First-principles data

Q: What does PBEsol on r2SCAN geometries give for an extra Al atom in amorphous WSi2 (relaxed from the largest voids, mean over sites) (remark: not checked against measurements; a learned potential made the glass)?
A: The solution energy (against bulk Al) is -0.25 eV.

Task: estimate the r2SCAN on r2SCAN+rVV10 geometries result for one H2 molecule in non-crystalline ZrO2 (site of lowest insertion energy in one supercell, nearest atom of the unperturbed glass 2.37 Å from its center, tightest contact H–O 2.31 Å) (remark: not checked against measurements; a learned potential made the glass; for the intact gas, which may also react with the glass).
Answer: solution energy (from the free gas, negative if bound) 0.19 eV

Task: estimate the r2SCAN result for an extra Cu atom in amorphous Na2Si2O5 (charge 0, mean over cells' lowest sites) (remark: not checked against measurements; a learned potential made the glass; charge or spin leaves the guest in some cells).
Answer: solution energy (against bulk Cu) 2.62 eV and solution energy (against a free Cu atom) -1.28 eV

Q: What does r2SCAN give for Mg_Si in cobalt disilicide (Fm-3m) (element-rich limits at μ_i = μ_i(pure element) or where a vacancy formation energy reaches zero, other compounds neglected) (remark: not checked against measurements)?
A: The solution energy (Co-rich, Mg from bulk Mg) is 0.99 eV and the solution energy (Si-rich, Mg from bulk Mg) is 1.61 eV.

Task: estimate the PBEsol on r2SCAN geometries result for Ru_i in zirconium diboride (P6/mmm) (remark: not checked against measurements; may not be converged with the cell's size; it pushes an atom of B off its site).
Answer: solution energy (against bulk Ru) 9.03 eV

Task: estimate the rev-vdW-DF2 on r2SCAN+rVV10 geometries result for one CO2 molecule in amorphous Si46N32C26H28 (SiCN:H, [H] = 21 at.%) (site of lowest insertion energy in one supercell, nearest atom of the unperturbed glass 2.38 Å from its center, tightest contact O–H 2.24 Å) (remark: not checked against measurements; the glass is a bond-switching model; for the intact gas, which may also react with the glass).
Answer: solution energy (from the free gas, negative if bound) -0.35 eV

Task: estimate the HSE06 on r2SCAN geometries result for an extra Tl atom in organosilicate glass (SiCOH) with CH2 as a quarter of its bridges (charge 0, mean over cells' lowest sites) (remark: not checked against measurements; the glass is a bond-switching model).
Answer: solution energy (against a free Tl atom) -0.15 eV

Q: What does optB86b-vdW on r2SCAN geometries give for Pt_Cu in copper dialuminide (I4/mcm) (remark: not checked against measurements)?
A: The solution energy (against bulk Pt and bulk Cu) is -1.68 eV.

Task: estimate the r2SCAN result for one O atom captured by the Al monovacancy in ruthenium aluminide (Pm-3m) (O with 2 Al and 2 Ru neighbors, one Ru leaving its site to form the antisite Ru_Al, incl. vacancy formation, μ_O from O2(g), μ_Al from pure Al) (remark: not checked against measurements).
Answer: solution energy (without zero-point energy) 2.08 eV and solution energy (with zero-point energy) 2.10 eV

Q: What does r2SCAN give for interstitial Ag in WSi2 (I4/mmm) (remark: not checked against measurements; may not be converged with the cell's size)?
A: The solution energy (against bulk Ag) is 7.30 eV.

Q: What does RPBE on r2SCAN geometries give for Cu_Zr in zirconium nitride (Fm-3m) (element-rich limits at μ_i = μ_i(pure element) or where a vacancy formation energy reaches zero, other compounds neglected) (remark: not checked against measurements)?
A: The solution energy (Zr-rich, Cu from bulk Cu) is 3.41 eV and the solution energy (N-rich, Cu from bulk Cu) is 1.44 eV.

Q: What does r2SCAN+rVV10 give for one CO2 molecule in amorphous SiO2 of low density (at one cell's lowest site, centred 3 Å from the nearest atom of the undisturbed glass, closest contact C to O 3.01 Å) (remark: not checked against measurements; the glass is a bond-switching model)?
A: The solution energy (from the free gas, negative if bound) is -0.44 eV and the zero-point correction to the solution energy is 0.02 eV.